DFT results

Q: What does self-consistent phonons (a learned potential corrected by PBEsol, on DFT's structure as the potential relaxed it when warm) give for α-CsPbCl3 (temperature: 500)?
A: The lowest static frequency in the superlattice at 500 K by SCPH in a potential corrected to PBEsol is -12 cm⁻¹, the static frequency of the softest mode that doubles the cell at 500 K by SCPH in a potential corrected to PBEsol is -12 cm⁻¹, the static frequency of the lowest optical mode at Γ at 500 K by SCPH in a potential corrected to PBEsol is 34 cm⁻¹, the static frequency of the lowest optical mode at Γ, if it's polar, at 500 K by SCPH in a potential corrected to PBEsol is 34 cm⁻¹, the anharmonicity σ, with zero-point motion, at 500 K by SCPH in a potential corrected to PBEsol is 0.62 and the volume at 500 K by SCPH in a potential corrected to PBEsol is 36.47 Å³ per atom.